{"formula": "Ba2Au6Ge3", "sg": "P-62m", "case": "(10-10) surface, 13.6 Å film", "xc": "r2SCAN", "E_vac − E_F [eV]": 3.10}
{"formula": "orthorhombic Ac₂FeN₃", "sg": "Immm", "xc": "HSE06", "theoretical largest gap near E_F [eV]": 0.867, "theoretical energy of the lowest unoccupied state relative to the highest occupied state [eV]": 0.867, "largest single-site spin moment (m_max) [Bohr magnetons]": 2.822}
{"formula": "Ta8Pd", "sg": "I4/mmm", "case": "(100) surface, 9.6 Å film", "xc": "r2SCAN", "average nearest-neighbour interatomic distance [Å]": 2.766, "vertical distance between the film's topmost and bottommost nuclei [Å]": 7.841, "minimum nearest-neighbour distance [Å]": 2.723}
{"formula": "orthorhombic BaSi₂", "sg": "Pnma", "case": "Pd_Si defect (site 3 of 3), 1 in 16", "xc": "rev-vdW-DF2", "substitution energy E_sub [eV]": 0.75}
{"formula": "wolframite-type ScTaO₄", "sg": "P2/c", "case": "(110) surface, 11.0 Å film", "xc": "vdW-DF-cx", "ionisation energy [eV]": 6.63}
{"formula": "Ti4Pd5Zn", "sg": "P4/mmm", "case": "Ni substituting for Pd (site 3 of 3), 1 in 20", "xc": "r2SCAN", "unit cell dimension a [Å]": 2.834, "lattice constant c [Å]": 18.71, "average bond length at the dopant site (12 nearest neighbors) [Å]": 2.704}
{"formula": "orthorhombic LaScNi₁₀", "sg": "Pmmm", "case": "neutral Cᵢ defect, 24-atom cell, from the pure elements", "xc": "PET-OMat-S (machine-learned potential)", "ΔE_f [eV]": 1.24}
{"formula": "cubic Cs₂RbAlCl₆", "sg": "Fm3̄m", "case": "Ba_Rb defect, 1 in 4", "xc": "r2SCAN", "unit cell dimension a [Å]": 10.89, "average bond length at the dopant site (6 nearest neighbors) [Å]": 3.008, "volume change per atom [%]": 1.391}
{"formula": "NbWS4", "sg": "Cm", "case": "sheet, 2 layers", "xc": "r²SCAN+D3(BJ)", "energy of cleavage [J/m²]": 0.50}
{"formula": "tetragonal RhNi₄Cu₄", "sg": "I4/mmm", "case": "(100) surface, 7.6 Å film", "xc": "r2SCAN", "E_vac − E_F [eV]": 4.33}
{"formula": "cubic Y₂ZnAl", "sg": "Fm3̄m", "case": "neutral V_Al defect, 32-atom cell", "xc": "SG4", "DOS within ~0.4 eV of E_F [states/eV per atom]": 0.779}
{"formula": "orthorhombic Pd₃Ni₃Sn₂", "sg": "Pmmm", "xc": "GAM", "DOS within ~0.4 eV of E_F [states/eV per atom]": 0.797}
{"formula": "Sc6ZnAl5", "sg": "Cmmm", "case": "(010) surface, 14.2 Å film", "xc": "MACE-MPA-0 (machine-learned potential)", "surface energy γ [J/m²]": 1.30}
{"formula": "SrPdSi3", "sg": "I4mm", "case": "(100) surface, 6.4 Å film", "xc": "HSEsol", "remark": "doubtful", "DOS within ~0.2 eV of E_F [states/eV per atom]": 0.334}
{"formula": "monoclinic Mn₂CoS₅O", "sg": "Cm", "xc": "PBEsol+DMFT", "theoretical bandgap [eV]": 0.00}
{"formula": "rhombohedral Zr₃NbSe₈", "sg": "R3̄m", "xc": "rev-vdW-DF2", "DOS within ~0.4 eV of E_F [states/eV per atom]": 0.350}